First-principles data

formula  symmetry  system  method  remark  result
isolated Co adatom on a pseudomorphic Nb monolayer on Ta(110)  -  -  transition-state theory on r2SCAN+rVV10  not checked against measurements; functionals disagree on its spin; the added element's arrangement is assumed  rate constant k_hop(25 °C) per path, easiest direction 3.7e+06 s⁻¹; rate constant k_hop(100 °C) per path, easiest direction 5.1e+07 s⁻¹; rate constant k_hop(250 °C) per path, easiest direction 1e+09 s⁻¹; rate constant k_hop(400 °C) per path, easiest direction 5.4e+09 s⁻¹
clean α-Al2O3(0001) surface  -  surface O atom (bonded to H and 3 Al; donating an H bond to O; 0.1 Å below the adsorbate-free surface's top heavy atom) beside reacted acetylacetone (enol) (split into C5H7O2 (on Al) and H (on O)), adsorption density 0.73 nm⁻²  r2SCAN ΔSCF on r2SCAN+rVV10 geometries  other products may be lower  O 1s core-level binding energy (CLBE, from the surface's pre-adsorption vacuum level, aligned to one measured peak) 537.95 eV; EB(O 1s) − EB(substrate O 1s) 2.61 eV; initial-state term of ΔEB(O 1s) relative to the substrate line 1.87 eV; screening component of the substrate-referenced oxygen 1s binding-energy shift 0.74 eV
OH-terminated α-cristobalite SiO2(101), 4.9 single SiOH/nm²  -  reaction O-H* + SiMe3(NC4H8) → O-SiMe3* + pyrrolidine (first ligand exchange), surface cell area 1.63 nm²  ωB97M-V//r2SCAN+rVV10  not checked against measurements; the by-product is still bonded  reaction energy to the adsorbed product state, referenced to the separated reactants, before desorption -0.64 eV
amorphous Si3N4 with 4.3×10¹⁴ cm⁻² NH2 and 4.3×10¹⁴ cm⁻² NH  -  (cyclopentadienyl)tris(dimethylamido)hafnium adsorbed on a full inhibitor layer of trichloro(propyl)silane (bound by Si(nPr)Cl3 + H* → SiC3H7Cl2* + HCl; 2.6 per nm²), 1.16 nm² surface unit cell  r2SCAN+rVV10  one patch of a glass that a learned potential made; the slab has a lower form  closest approach of the molecule's H to any inhibitor Cl atom 2.73 Å; Hf height of the precursor above the pristine layer's top heavy atom 1.6 Å; q_Bader of the adsorbed molecule 0.01 e
monoclinic HfO2  P2_1/c, monoclinic  vacancy-assisted diffusion of substitutional N on O sites, path: the lowest for long-range travel along one line, charge +1  HSE06  a rival form or path lies close; not checked against measurements  ΔP_min, lowest principal value of the transition-state elastic dipole tensor less the orientational average of the ground-state one (P > 0 for expansion) -8.4 eV; second-largest eigenvalue of the migration dipole tensor P_sad − ⟨Pgs⟩, ground state averaged over its orientations, positive sign for dilation -1.9 eV; largest principal value of the saddle-point elastic dipole tensor relative to the orientationally averaged ground-state dipole tensor (positive for lattice expansion) 2.1 eV
Ir(111) with 3.9 O/nm² on the terrace  -  etch step *IrO2 + *O → IrO3(g) (the Ir is an adatom, and takes O from the terrace), surface unit cell of 1.02 nm²  rev-vdW-DF2//r2SCAN+rVV10  not checked against measurements  ΔE_rxn (to adsorbed products) 0.87 eV
Li vacancy on Li-terminated L12 Al3Li(100)  -  surface atoms displaced to the lowest-energy structure found in the as-cut cell  r²SCAN  not checked against measurements; its lowest form is Al vacancy plus Al on Li's site; this form of the face wouldn't be stable in equilibrium  Vineyard prefactor 62 THz; magnitude of the imaginary barrier frequency 2.6 THz
gaseous GaCl(OEt)  -  name: chloro(ethoxo)gallium  r2SCAN-D4//ωB97X-D3(BJ)  not checked against measurements  vertical IE 8.63 eV; adiabatic ionization potential 7.63 eV; electron affinity at the fixed neutral geometry 1.84 eV; adiabatic electron affinity 2.56 eV; first VDE of the corresponding monoanion 3.14 eV